DFT results

Crystal & Symmetry & Theory & Calculated band gap [eV] \\
\hline
ordered Ta$_{1.5}$Nb$_{0.5}$Mn & P4/mmm, no. 123 & DFT (LDA) & 0.0 \\